Computed values

When the (10-10) facet of trigonal Ca2 Cd1 O3 (P-3m1) (slab thickness = 8.8 Å) is calculated with DFT-HSE06, the computed E_g^dir is 1.771 eV. When the (010) facet of monoclinic Cd2 Se1 Te2 Zn1 (Cm) (slab thickness = 8.8 Å) is calculated with DFT-r2SCAN, the computed E_g^dir is 1.945 eV. When the (110) surface of V2NiCu (P4/mmm) (7.0 Å film) is calculated with DFT-HSE06 (remark: doubtful: it includes the strain energy of another functional's geometry), the γ_surf is 2.44 J m⁻². We ran r2SCAN+SOC on the (110) facet of tetragonal Ge1 La4 Mg3 (P4/mmm) (slab thickness = 13.9 Å) and found that its DOS near E_F (about ±0.2 eV) is 0.876 states/eV per atom.